Simulation summary

formula  symmetry  functional  remark  formation energy from the elements [eV atom⁻¹]
Ba2Lu2Ag2SeS5  Cm  r²SCAN  -  -1.84
Cd<sub>3</sub>SeTe<sub>2</sub>  P6<sub>3</sub>mc, No. 186  HSE06  doubtful: it includes the strain energy of another functional's geometry  -0.62
Hf<sub>2</sub>RuPd  Fm-3m, No. 225  PBEsol  -  -0.65
Cu2CdSnS2Te2  Fmm2  r²SCAN  -  -0.36
SrCd<sub>2</sub>Si<sub>2</sub>  I4/mmm, No. 139  HSE06  doubtful: it includes the strain energy of another functional's geometry  -0.21
Mg3CdSe4  R-3m  PBEsol  -  -1.05
Zr<sub>3</sub>NbSi<sub>2</sub>C<sub>2</sub>  P3m1, No. 156  revTPSS  doubtful: it includes the strain energy of another functional's geometry  -0.84
RbSnSe2F  P21/m  PBEsol  -  -1.31
Pb<sub>2</sub>CuS<sub>3</sub>  Immm, No. 71  SevenNet-l3i5 (machine-learned potential)  -  -0.32
TaNb5N6  P-6m2  HSE06  doubtful: it includes the strain energy of another functional's geometry  -1.25
tetrachloroplumbane  I-42m, No. 121  LDA  -  -0.81
PtNi7  Fm-3m  r²SCAN  -  -0.03
Ta<sub>2</sub>CrCo<sub>3</sub>  R-3m, No. 166  vdW-DF2  -  -0.18
CaMgSe2  Cmcm  HSE06  -  -1.73
Sr<sub>4</sub>Cd<sub>4</sub>SiGe<sub>3</sub>  I4mm, No. 107  r²SCAN  -  -0.50
AgAuSrSnCl<sub>6</sub>  R3, No. 146  PBEsol  -  -1.12